First-principles data

With MS-B86bl, we obtain for γ-MoC (P-6m2) a density of states N(E) averaged over approximately E_F ± 0.4 eV of 0.223 states/eV per atom. Calculations on substitutional Al on the B site in Sc₂Rh₅B₂Si (P4/mbm, No. 127) (1 in 8) with LDA yield a density of states N(E) averaged over approximately E_F ± 0.4 eV of 0.290 states/eV per atom. Calculations on As substituting for Se in TaW3S6Se2 (Pmm2) (1 in 4) with rev-vdW-DF2 yield a density of states N(E) averaged over approximately E_F ± 0.4 eV of 0.304 states/eV per atom. Calculations on substitutional As on the Sb site in EuMg₂Sb₂ (P3̄m1, No. 164) (16.7% As) with HSE yield a density of states N(E) averaged over approximately E_F ± 0.4 eV of 0.003 states/eV per atom, a total spin moment per cell of 21 μB and a largest local magnetic moment (spin contribution) of 6.990 μB. With r²SCAN, we obtain for PdRh₂Se₄ (Fd3̄m, No. 227) a density of states N(E) averaged over approximately E_F ± 0.4 eV of 0.523 states/eV per atom. With MS-PBEl, we obtain for substitutional Ni on the Cr site (site 1 of 2) in MoCrC₂ (P3̄m1, No. 164) (1 in 8) a density of states N(E) averaged over approximately E_F ± 0.4 eV of 0.479 states/eV per atom. Calculations on YCo4Ni8 (C2/m) with r2SCAN+rVV10 yield a density of states N(E) averaged over approximately E_F ± 0.4 eV of 0.948 states/eV per atom, a spin polarization ratio near the Fermi energy of -64.85 % and a largest local magnetic moment (spin contribution) of 1.834 μB. Calculations on substitutional Br on the Te site in NpTe (Pm3̄m, No. 221) (1 in 16) with LDA (VWN) yield a density of states N(E) averaged over approximately E_F ± 0.4 eV of 3.127 states/eV per atom, a spin polarization ratio near the Fermi energy of 84.70 %, a total spin moment per cell of 75.04 μB and a largest local magnetic moment (spin contribution) of 4.036 μB. With GGA-PBEsol, we obtain for a neutral O interstitial in Ba2CuTeO6 (I4/mmm) (30-atom cell) a density of states N(E) averaged over approximately E_F ± 0.4 eV of 0.229 states/eV per atom, a spin polarization ratio near the Fermi energy of -26.15 %, a total spin moment per cell of 2.7 μB and a largest local magnetic moment (spin contribution) of 0.588 μB. Calculations on a neutral La vacancy (site 1 of 3) in Ca3La5 (P4/mmm) (32-atom cell) with GGA-PBEsol yield a density of states N(E) averaged over approximately E_F ± 0.4 eV of 1.433 states/eV per atom. Calculations on 1T-TaS2 (P-3m1) with HSEsol+SOC yield a density of states N(E) averaged over approximately E_F ± 0.4 eV of 0.402 states/eV per atom. Calculations on substitutional Lu on the Sn site in Ti₅Sn₃ (P6₃/mcm, No. 193) (1 in 12) with HSE yield a density of states N(E) averaged over approximately E_F ± 0.4 eV of 0.567 states/eV per atom. With GGA-PBEsol, we obtain for Zr₆C₂N (P4₂/mnm, No. 136) a density of states N(E) averaged over approximately E_F ± 0.4 eV of 0.633 states/eV per atom, a shear modulus (VRH average) of 90.42 GPa, an isotropic Young's modulus in the Voigt–Reuss–Hill (VRH) scheme of 230.8 GPa, an elastic constant C11 of 255.7 GPa, an elastic constant C12 of 156.8 GPa and an elastic constant C13 of 100.9 GPa. With r²SCAN, we obtain for substitutional Au on the Pt site (site 4 of 4) in Pt₉CuSn₂ (P4/mmm, No. 123) (1 in 18) a density of states N(E) averaged over approximately E_F ± 0.4 eV of 0.679 states/eV per atom. Calculations on substitutional Mo on the Ti site in TiPt₇ (C2/m, No. 12) (1 in 4) with HISS yield a density of states N(E) averaged over approximately E_F ± 0.4 eV of 0.625 states/eV per atom. Calculations on a neutral missing Si atom (5-fold site) in ThRuSi₃ (I4mm, No. 107) (25-atom cell) with HSEsol yield a density of states N(E) averaged over approximately E_F ± 0.4 eV of 0.246 states/eV per atom. With GGA-PBEsol, we obtain for substitutional S on the C site in rock salt TaC (Fm3̄m, No. 225) (1 in 27) a density of states N(E) averaged over approximately E_F ± 0.4 eV of 0.323 states/eV per atom. With optB88-vdW, we obtain for L12 PtCu₃ a density of states N(E) averaged over approximately E_F ± 0.4 eV of 0.488 states/eV per atom. Calculations on Sc₄As₃Se (Cmmm, No. 65) with GGA-PBEsol yield a density of states N(E) averaged over approximately E_F ± 0.4 eV of 0.264 states/eV per atom. With r²SCAN, we obtain for a neutral missing Cu atom (site 3 of 3) in LaNi₆Cu₆ (C2/m, No. 12) (26-atom cell) a density of states N(E) averaged over approximately E_F ± 0.4 eV of 0.834 states/eV per atom. With vdW-DF-cx, we obtain for substitutional Ga on the Au site in CuAuSn (I4/mmm, No. 139) (1 in 10) a density of states N(E) averaged over approximately E_F ± 0.4 eV of 0.313 states/eV per atom. Calculations on substitutional Cu on the Mn site in Y₂MnGa₃ (P6₃/mmc, No. 194) (16.7% Cu) with HSE yield a density of states N(E) averaged over approximately E_F ± 0.4 eV of 0.443 states/eV per atom, a spin polarization ratio near the Fermi energy of 15.84 %, a total spin moment per cell of 21.25 μB and a largest local magnetic moment (spin contribution) of 4.323 μB. With GGA-PBEsol, we obtain for Zr₃Ti₃Ge₂P (P6̄2m, No. 189) a density of states N(E) averaged over approximately E_F ± 0.4 eV of 0.498 states/eV per atom. Calculations on TiTe (P4/nmm, No. 129) with LDA yield a density of states N(E) averaged over approximately E_F ± 0.4 eV of 0.834 states/eV per atom. With r²SCAN, we obtain for substitutional B on the C site in Cs₂MnFeC₆N₆ (I4/mmm, No. 139) (1 in 12) a density of states N(E) averaged over approximately E_F ± 0.4 eV of 0.129 states/eV per atom, a spin polarization ratio near the Fermi energy of -97.58 %, a total spin moment per cell of 3 μB and a largest local magnetic moment (spin contribution) of 1.702 μB. Calculations on SrMgPd₅P₂ (P4/mmm, No. 123) with LAK yield a density of states N(E) averaged over approximately E_F ± 0.4 eV of 0.304 states/eV per atom. With optB88-vdW, we obtain for substitutional Bi on the S site (site 2 of 3) in MoVS₃Se (Pmm2, No. 25) (1 in 12) a density of states N(E) averaged over approximately E_F ± 0.4 eV of 0.541 states/eV per atom. Calculations on MoP₂ (Cmc2₁, No. 36) with r²SCAN yield a density of states N(E) averaged over approximately E_F ± 0.4 eV of 0.158 states/eV per atom. With HSE03, we obtain for substitutional Cs on the Ba site in BaSn₂Ge₂ (I4/mmm, No. 139) (1 in 5) a density of states N(E) averaged over approximately E_F ± 0.4 eV of 0.341 states/eV per atom. With LAK, we obtain for substitutional Re on the Ir site in rutile-type IrO₂ (1 in 8) a density of states N(E) averaged over approximately E_F ± 0.4 eV of 0.392 states/eV per atom, a spin polarization ratio near the Fermi energy of 10.66 % and a largest local magnetic moment (spin contribution) of 1.628 μB. Calculations on neutral antisite Rh on the Hf sublattice in HfRh₂Co (P4/mmm, No. 123) (32-atom cell) with rMS-RPBEl yield a density of states N(E) averaged over approximately E_F ± 0.4 eV of 0.837 states/eV per atom, a spin polarization ratio near the Fermi energy of -23.24 %, a total spin moment per cell of 20.64 μB and a largest local magnetic moment (spin contribution) of 2.064 μB. With r²SCAN, we obtain for a neutral Ti vacancy (site 2 of 3) in Ti5Ru4Pd (P4/mmm) (40-atom cell) a density of states N(E) averaged over approximately E_F ± 0.4 eV of 0.576 states/eV per atom.